First-principles data

| formula | symmetry | case | method | result |
|---|---|---|---|---|
| GaInMgSe2Te2 | R3m | - | r2SCAN+rVV10 | volumetric mass density 5.06 g cm⁻³; signed distance to the hull of all other phases (positive above) 8 meV/atom; cohesive energy per atom 3.33 eV atom⁻¹ |
| ZnNi2SeO6 | R-3 | temperature: 300 | Boltzmann equation in the hybrid HSE06 | mean relative phonon linewidth at room temperature (BTE, HSE06) 2.18 %; fractional contribution of the wave-like channel to κph at room temperature (BTE, HSE06 force constants) 6.49 % |
| As2CdMg2 | I41/acd | (112)-oriented surface | DFT-r2SCAN | ionisation energy 4.4 eV |
| FeGeMgO12P3 | R3c | - | r2SCAN+U | formation energy from the elements -2.4 eV atom⁻¹ |